First-principles data

When substitutional Cr (Cr_Ti) in Ti (P6₃/mmc, No. 194) is calculated with PBEsol on r2SCAN geometries, the μ(Cr) is 2.22 Bohr magnetons.
We ran r2SCAN on Se-doped AlAs (F-43m, 6.25% of As sites substituted, 1.4×10²¹ cm⁻³) (periodic charge-neutral doping, pristine r2SCAN lattice constants, SOC not included) (remark: the same calculation in HSE06 missed its lab check) and found that its calculated dopant-induced band-gap change ΔEg between host-derived band edges is 0.047 eV.
When the Mg-N pair (Mg_Si–N_C) in 4H-SiC (P6₃mc, No. 186) (most stable configuration of each charge state) is calculated with HSE06 (remark: not checked against measurements), the formation energy relative to the unstrained crystal at -1.5% hydrostatic volume strain, charge +1, Fermi energy at the valence band edge is 95 meV, the formation energy relative to the unstrained crystal at +1.5% hydrostatic volume strain, charge +1, Fermi energy at the valence band edge is -94 meV, the ΔE_form (-2% biaxial strain, (001) plane, q = +1, EF at VBM) is 366 meV, the ΔE_form (+2% biaxial strain, (001) plane, q = +1, EF at VBM) is -241 meV, the E_form(ε = -1%) − E_form(ε = 0), uniaxial σ ∥ [100], q = +1, EF = EV, lowest-energy orientation is 73 meV and the E_form(ε = +1%) − E_form(ε = 0), uniaxial σ ∥ [100], q = +1, EF = EV, lowest-energy orientation is -55 meV.
When the gas-phase conversion of SiH(CH₃)(NH₂)₂ to SiH(NH₂)₃ via protonolysis by NH₃ with release of CH₄ is calculated with PBE0-D3(BJ)//ωB97X-D3(BJ) (remark: the same calculation in ωB97M-V missed its lab check on activation energies), the enthalpy of activation at 298 K (singlet pathway, from separated reactants) is 152.3 kJ/mol.